When a free-standing 2D crystal of BiSbSTe<sub>2</sub> is calculated with GGA-PBE, the mean nearest-neighbour distance is 2.921 Å, the z<sub>max</sub> − z<sub>min</sub> of the atomic positions is 7.272 Å, the cell length a is 4.247 Å, the b is 7.361 Å and the mean nearest-neighbour (NN) distance of sulfur for a coordination number of 3 is 2.756 Å.
When a neutral Co-on-Hf antisite in HfCoNiSi2 (space group C2/m) (30-atom cell) is calculated with r²SCAN, the density of electronic states g(E) within roughly 0.4 eV on either side of the Fermi level is 0.489 states/eV per atom, the electron spin polarization in an energy window around E<sub>F</sub> is 5.67 %, the total spin moment m<sub>s</sub> of the cell is 6.331 Bohr magnetons and the largest on-site spin moment is 1.333 Bohr magnetons.